Bi2InTaO7 in Imma was studied in r2SCAN shifted to the HSE06 gap, where its onset of direct absorption at 1 per μm equals 3.74 eV, its calculated onset above band gap equals 0.49 eV, its onset of direct absorption at 10 per μm equals 4.02 eV, its direct absorption at 589 nm equals 0.00 per μm and its efficiency of an ideal solar cell 0.5 μm thick by direct absorption equals 0.5 %.
BaIn2Si3O10 in P21/m was studied in r2SCAN shifted to the HSE06 gap, where its onset of direct absorption at 1 per μm equals 5.29 eV, its calculated onset above band gap equals 0.38 eV, its onset of direct absorption at 10 per μm equals 6.30 eV, its direct absorption at 589 nm equals 0.00 per μm and its efficiency of an ideal solar cell 0.5 μm thick by direct absorption equals 0.0 %.
Within r2SCAN+rVV10 shifted to the HSE06 gap, C10H10N2O4 in P-1 is found to have an onset of direct absorption at 1 per μm of 4.02 eV, a calculated onset above band gap of 0.08 eV, an onset of direct absorption at 10 per μm of 4.02 eV, a direct absorption at 589 nm of 0.00 per μm and an efficiency of an ideal solar cell 0.5 μm thick by direct absorption of 0.0 %.
orthorhombic Au2Rb2SeS in #38 was studied in r2SCAN+rVV10 shifted to the HSE06 gap, where its onset of direct absorption at 1 per μm equals 3.34 eV, its calculated onset above band gap equals 0.56 eV, its onset of direct absorption at 10 per μm equals 3.70 eV, its direct absorption at 589 nm equals 0.00 per μm and its efficiency of an ideal solar cell 0.5 μm thick by direct absorption equals 2.2 %.